First-principles data

| Formula | Case | Theory | Remark | Segregation energy from its most stable site in bulk Cu (negative if bound) [eV] |
|---|---|---|---|---|
| C diffusion along the coincidence interface of Cu(111) with two sheets of 2H-MoS2 | periodic interface cell with 19:12 surface cells, 6.6° between the lattices, MoS2 strain -0.2% × -0.2% | rev-vdW-DF2 | the same calculation in r2SCAN missed its lab check; an idealized interface | -0.21 |
| C diffusion along the coincidence interface of Cu(111) with two sheets of graphene | matched at 12:13 surface cells, rotated by 16.1°, graphene strained by -1.5% and -1.5% | RPBE+D4 | the same calculation in r2SCAN missed its lab check; an idealized interface; its electronic state is unsure; its dispersion energy is unsure | -0.30 |
| Cl diffusion along the coincidence interface of Cu(111) with N-terminated wurtzite AlN(000-1) | periodic interface cell with 13:9 surface cells, 13.9° between the lattices, AlN strain -2.2% × -2.2% | DFT (r2SCAN) | this method missed its lab check; an idealized interface; the cell's two interfaces act on each other across the thin layer | -1.58 |
| Si diffusion along the coincidence interface of Cu(111) with N-terminated WC-type TaN(0001) | matched at 4:3 surface cells, rotated by 30°, TaN strained by -0.6% and -0.6% | RPBE | the same calculation in r2SCAN missed its lab check; an idealized interface | -0.48 |